Q: What does PBE0-D3(BJ) give for gaseous Ga(NCO)3?
A: The central-atom-to-ligand Ga-N distance is 1.798 Å, the IAO partial charge of the central Ga atom is 1.23 e and the QTAIM charge on the central Ga is 1.86 e.

Task: estimate the a collision-limit estimate on ωB97M(2)//PBE0-D3(BJ) result for the gas-phase reaction Mg(dmap)2 → Mg(dmap) + dmap (dmap: 1-dimethylamino-2-propoxo) (remark: not checked against measurements).
Answer: log10 of an upper bound on the high-pressure rate constant in s⁻¹ at 200 °C -32.3, log10 of an upper bound on the high-pressure rate constant in s⁻¹ at 300 °C -22.8 and log10 of an upper bound on the high-pressure rate constant in s⁻¹ at 400 °C -16.2

Q: What does HSE give for ruthenium in an interstitial position in Si?
A: The Ru–Si nearest-neighbour bond length for charge +1 is 2.41 Å and the Ru–Si nearest-neighbour bond length for charge -1 is 2.41 Å.

Q: What does transition-state theory on RPBE//r2SCAN+rVV10 give for the reaction O-MoCl4* + BH3 → O-MoHCl3* + BH2Cl (ligand swap with a co-reactant; following O-H* + MoCl5 → O-MoCl4* + HCl; the grafted Mo is bonded to one O of the surface) on OH-terminated α-cristobalite SiO₂(101), 4.9 single SiOH/nm² (A = 1.63 nm² per surface cell) (remark: not checked against measurements; the products lie above the transition state)?
A: The log₁₀ of the rate of crossing the barrier from the gas, per free site, in s⁻¹, at p = 1 Torr and T = 200 °C is -1.0, the log₁₀ of the rate of crossing the barrier from the gas, per free site, in s⁻¹, at p = 1 Torr and T = 300 °C is -0.3, the log₁₀ of the rate of crossing the barrier from the gas, per free site, in s⁻¹, at p = 1 Torr and T = 400 °C is 0.1, the log10 of the rate coefficient in s⁻¹ for crossing the barrier out of the adsorbed state at 100 °C is 4.1, the log10 of the rate coefficient in s⁻¹ for crossing the barrier out of the adsorbed state at 200 °C is 6.2 and the log10 of the rate coefficient in s⁻¹ for crossing the barrier out of the adsorbed state at 300 °C is 7.5.

Q: What does B2GP-PLYP-D3(BJ)//ωB97X-D3(BJ) give for gaseous TiCl2I⁻ (triplet, anion of: dichloroiodotitanium) (remark: the singlet is spin-contaminated, so the true gap is probably about twice this)?
A: The relative electronic energy of the singlet (triplet = 0) is 0.33 eV.

Task: estimate the r²SCAN result for an O atom (bonded to 2 In, 1 Ga and 1 Zn; 3.18 Å from the defect) at an O vacancy holding one H (charge -1; as H on metal; the missing O was bonded to 2 In, 1 Ga and 1 Zn; nearest metals Ga at 1.8 Å, Zn at 1.9 Å, In at 2.3 Å, In at 3.5 Å and In at 3.6 Å) in amorphous InGaZnO₄ generated with a cooling rate of 270 K/ps (remark: not checked against measurements; a learned potential made the glass; metals trap two of the electrons, and in HSE06 such forms are almost never as stable as charge +1; includes a lasting rearrangement of the glass; without the cell's charged background, about 0.2 eV higher per unit of positive charge; with the core hole its sign may differ).
Answer: initial-state ΔBE(O 1s) vs. the O mean in the defect-free film 0.01 eV and initial-state oxygen 1s core-electron binding energy minus that of the same atom without the defect 0.08 eV

Task: estimate the r2SCAN+rVV10 result for wurtzite GaN doped with Si (18.8% of cation sites), charge-compensated by cation vacancies (6.25% of cation sites) (unstressed, disorder represented by a single Ga₃₆Si₉N₄₈ quasirandom cell).
Answer: mean atomic charge of Ga from Bader analysis 1.68 e, mean atomic charge of Si from Bader analysis 3.15 e and mean atomic charge of N from Bader analysis -1.85 e

Q: What does LAK on r2SCAN geometries give for an O atom (bonded to 1 In and 2 Ga; 2.48 Å from the defect) at interstitial H (charge -1; as H on metal; nearest metals Ga at 1.8 Å, In at 1.9 Å, In at 2.7 Å, Ga at 2.9 Å and Ga at 3.4 Å) in amorphous In-Ga oxide (In:Ga = 1:2) (remark: such values missed their lab check; a learned potential made the glass; usually not the lowest form at this charge)?
A: The ¹⁷O quadrupolar coupling constant C_Q is 3.72 MHz.

Q: What does r2SCAN-D4/SMD//B3LYP-D4 give for aqueous acid attack by H₃O⁺ on cluster-modeled SnO₂ (Sn(OH)₂F-OSn(OH)₃) with hydrolytic Sn-O bond rupture (3 extra explicit H2O, [etchant] = 1 M, hydrolysis pathway) (remark: this method missed its lab check; the metal has fewer neighbors than in many solids, so may react far more easily than its film; the metal may hold too few waters; ωB97M-V's barriers on metals are below measured ones; forms with a further bridge, which can be much lower, were left out)?
A: The ΔG‡ at 25 °C (maximum rise in G from the reactants or any prior minimum) is 44.5 kJ/mol and the log10 of the Eyring rate constant per bond (s⁻¹) at 25 °C and 1 M etchant is 5.0.

Q: What does PBEsol (partly with r2SCAN force constants) + T-matrix and Boltzmann transport give for a substitutional magnesium impurity at the aluminum site in AlN (-1 charge state, excluding phonon scattering by free carriers, isotropic average) (remark: the same calculation in r2SCAN missed its lab check on dopants that give free carriers; the defect's scattering is probably a little low)?
A: The lattice thermal conductivity κ_L (300 K, 1e17 defects/cm³) is 313 W/m·K, the κ_lat(300 K) at a defect concentration of 1×10¹⁸ cm⁻³ is 312 W/m·K, the lattice thermal conductivity at 300 K for a defect concentration of 1 × 10¹⁹ cm⁻³ is 304 W/m·K, the lattice thermal conductivity (LTC) with 1 × 10^20 defects/cm^3 at T = 300 K is 251 W/m·K and the κ_lat(300 K) at a defect concentration of 1×10²¹ cm⁻³ is 133 W/m·K.

Q: What does r2SCAN+rVV10 give for a free-standing ZrO₂ slab (parent phase: polar orthorhombic Pca21, orientation: (001), cation layers: 6) (P along c, 1 F⁻ adsorbed on the P+ surface and 1 F substituting for O on the P− surface per 27 Å²) (remark: not checked against measurements)?
A: The average M–F_2c bond length on the positive polar face is 2.25 Å, the ⟨q_Bader⟩ of F_2c at the positive polar surface is -0.79 e, the average M–O_2c bond length on the positive polar face is 2.02 Å, the ⟨q_Bader⟩ of O_2c at the positive polar surface is -1.29 e, the average M–O_3c bond length on the positive polar face is 2.17 Å and the ⟨q_Bader⟩ of O_3c at the positive polar surface is -1.26 e.

Task: estimate the r2SCAN-D4//PBE0-D3(BJ) result for the gas-phase reaction B(SH)3 → B(SH)2 + SH (remark: not checked against measurements).
Answer: bond dissociation enthalpy, ΔH_298 401.2 kJ/mol

Task: estimate the LC-ωPBE-D3(BJ)/SMD//B3LYP-D4 result for the aqueous cleavage of the Si-O bond of Si(OSiH3)2F-OSiH3 (a cluster model of SiO2) by water (3 further explicit waters, in pure water, associative path) (remark: this method missed its lab check; in ωB97M-V/SMD it lies below a neighboring minimum, so is no barrier from that side).
Answer: free energy of the H-transfer transition state TS3 relative to the isolated reactants at 25 °C 50.3 kJ/mol

Task: estimate the LAK on r2SCAN geometries result for the metal atom (of those within 4 Å) whose 1s level changes most at an O vacancy (charge +2) in a-InGaZnO (In:Ga:Zn = 1:3:6) (remark: such values missed their lab check; a learned potential made the glass; some sites aren't minima in HSE06; some sites include a lasting rearrangement of the glass).
Answer: average absolute value of e²qQ/h (C_Q) for ⁶⁷Zn at 12 such sites occupied by zinc 46.5 MHz, minimum magnitude of the ⁶⁷Zn quadrupolar coupling constant C_Q over 12 sites where that atom is Zn 12.8 MHz, unsigned ⁶⁷Zn QCC (C_Q), max. over 12 Zn sites 59.6 MHz, 1σ width of the distribution of zinc-67 quadrupolar coupling (C_Q) magnitudes over 12 Zn sites 15.1 MHz, size of the quadrupole coupling C_Q of ⁶⁷Zn (mean over the 9 sites where it's bonded to 3 O) 54.2 MHz and size of the quadrupole coupling C_Q of ⁶⁷Zn (mean over the 3 sites where it's bonded to 4 O) 23.4 MHz

Task: estimate the RPBE//rev-vdW-DF2 result for the reaction HCHO* → HCO* + H* on Si-terminated tetragonal WSi2(112) (remark: not checked against measurements).
Answer: reaction energy with each species adsorbed separately 0.27 eV

Task: estimate the r2SCAN+rVV10 result for one Pd atom on free-standing graphene with a N-substituted C monovacancy (3 N atoms replacing the rim atoms) (adatom at its binding site) (remark: this method missed its lab check).
Answer: distance of the atom from the monolayer mid-plane 1.62 Å

Q: What does ωB97M-V give for the gas-phase reaction BiH2(vinyl) → BiH3 + C2H2?
A: The transition-state imaginary wavenumber (magnitude) is 1164 cm^-1, the transition-state C-H bond length (bond being broken) is 1.382 Å, the transition-state Bi-C bond length (bond being broken) is 2.898 Å and the d(Bi-H) of the forming bond in the transition state is 2.009 Å.

Q: What does transition-state theory on r2SCAN+rVV10 give for tetrakis(dimethylamido)molybdenum adsorbed on a full inhibitor layer of (dimethylamino)trimethylsilane (bound by SiMe3(NMe2) → SiC5H14N* + ½ H2; 2.0 per nm²), less one molecule per cell, on W(110) (clean surface) (supercell area 1.48 nm², p_gas = 10 Pa) (remark: not checked against measurements; with estimated vibrations)?
A: The base-10 logarithm of the equilibrium fractional coverage of the intact adsorbate at 250 °C, without reactions is 0.0.

Task: estimate the BEEF-vdW on rev-vdW-DF2 geometries result for an ordered monolayer of the phosphonic acid C12H11O3P (R-PO(OH)2 → RPO3H* + ½ H2, R = biphenyl-4-yl) on bare Mo(110) (4.77 molecules per nm², 2 per cell) (remark: not checked against measurements).
Answer: monolayer formation energy per molecule from the uncoated substrate and the vapor (negative values favorable) -2.79 eV and work function Φ of the uncoated substrate 4.79 eV

Q: What does r²SCAN give for the Σ5 (210) symmetric tilt grain boundary about the [001] axis in L12 Al₃Sc, with Mn substituting for Sc (solute concentration per unit boundary area: 2.68 nm⁻²)?
A: The min. Mn-Al interatomic distance, d_min is 2.67 Å, the Δδ_n (normal expansion, relative to clean GB) is -0.03 Å and the Mn solute magnetic moment is 3.41 μ_B.

Q: What does r2SCAN+rVV10 give for a full inhibitor layer of methoxytrimethylsilane (bound by SiMe3(OMe) → SiC4H11O* + ½ H2) on Cu(111) (clean surface) (1.48 nm² supercell, coverage of 2.7 molecules/nm²) (remark: the full layer is bonded otherwise than a lone molecule; the full layer is unfavourable at 200 °C and 100 Pa; this layer may not form)?
A: The average C-Cu distance in the surface bonds is 2.20 Å, the average total Bader charge of the largest chemisorbed fragment of a molecule is -0.43 e and the shift in the slab cell's dipole moment on inhibitor coverage, relative to the uninhibited surface (positive end towards vacuum counted as positive) is 1.41 e Å.

Task: estimate the r²SCAN result for CaHgPb (P63/mmc) (r2SCAN structure).
Answer: v_F (Fermi-surface average) 7.90 ×10⁵ m/s

Task: estimate the rev-vdW-DF2 result for SiI₃N(C(CH₃)(NCH₃))(CH₃)* → SiI₂N(C(CH₃)(NCH₃))(CH₃)* + I* on the Ni-terminated δ-Ni₂Si(100) surface (b < a < c) (remark: this method missed its lab check).
Answer: transition-state energy referenced to the vapor-phase reactant -1.85 eV

Q: What does CCSD(T)//ωB97X-D3(BJ) give for Cl⁺ fragment ion production via e⁻ + Sc(SiH₃)Cl₂ → Sc(SiH₃)Cl + Cl⁺ + 2e⁻ in the gas phase (remark: not checked against measurements)?
A: The thermochemical reaction threshold ΔE(0 K) is 18.32 eV.

Task: estimate the PBE0-D3(BJ)//ωB97X-D3(BJ) result for the ionizing electron collision that splits a free CoBr molecule to give Br + Co⁺ + 2e (remark: not checked against measurements; the double hybrid and the other functionals disagree; includes a large, rough spin-orbit shift).
Answer: thermochemical reaction threshold ΔE(0 K) 11.01 eV

Task: estimate the r2SCAN+rVV10 result for Y-doped wurtzite AlN with Y on 8.33% of cation sites ((0001) film, equibiaxial strain +2%, one SQS realization, cell contents Al₄₄Y₄N₄₈) (remark: not checked against measurements).
Answer: static k value perpendicular to the c-axis at fixed strain 8.83 and ε_33^S (static) 10.77

Task: estimate the PBEsol ΔSCF on r2SCAN+rVV10 geometries result for a surface Ru atom (bonded to 6 Al and 4 Ru, and to Cl of the adsorbate; 0.1 Å above the adsorbate-free surface's top heavy atom; one of 2 alike) beside intact adsorbed BCl3 on bare RuAl(110) surface (surface coverage 1.00 nm⁻²) (remark: its lab check passed, but had no case like this; at best metastable, as a reacted form is lower).
Answer: Ru 3d5/2 CLS relative to the substrate component 0.03 eV

Q: What does RPBE//r2SCAN+rVV10 give for the etch step HBr(g) → Br (on 1 In) + H (on 1 As) (HBr splitting its H-Br bond, starting over In and As) on bare InAs(110) surface (surface area of 1.57 nm² per cell) (remark: not checked against measurements)?
A: The reactant adsorption energy before reaction (negative means binding) is 0.04 eV and the ΔE_rxn (separated reactants → product) is -0.85 eV.

Q: What does r2SCAN on r2SCAN+rVV10 geometries give for an Al atom (in CH3AlCl; bonded to C and Cl, and to 3 Rh of the surface) of reacted AlMe2Cl (split into CH3AlCl (on Rh) and CH3 (on Rh)) on bare Rh(111) (coverage 1.01 per nm²) (remark: other products may be lower)?
A: The net Bader charge of the aluminum atom in the ground state is 2.13 e, the Al Bader charge (core-hole state, incl. hole charge) is 1.53 e and the Bader electrons gained by the adsorbate upon core-hole creation (overestimates the charge transfer) is 1.36.

Q: What does ωB97M-V//ωB97X-D3(BJ) give for gaseous Rh(CNMe) (name: (methyl isocyanide)rhodium) (remark: not checked against measurements)?
A: The vertical ionization energy is 6.56 eV and the IP_ad is 6.42 eV.

Q: What does r2SCAN-D4//ωB97X-D3(BJ) give for the gas-phase dissociative ionization e⁻ + CHFBr2 → CHBr2 + F⁺ + 2 e⁻?
A: The thermochemical reaction threshold ΔE(0 K) is 22.00 eV.

Task: estimate the scalar-relativistic r2SCAN result for a free pair of neutral carbon and lead atoms (lowest state found, φ defined by V(r) = (Z_1Z_2e²/4πε_0r)φ(r)) (remark: not checked against measurements).
Answer: screening function Φ(R = 0.2 Å) 0.220, screening function Φ(R = 0.25 Å) 0.171, screening function Φ(R = 0.3 Å) 0.135, screening function Φ(R = 0.35 Å) 0.106, screening function Φ(R = 0.4 Å) 0.0854 and screening function Φ(R = 0.45 Å) 0.0695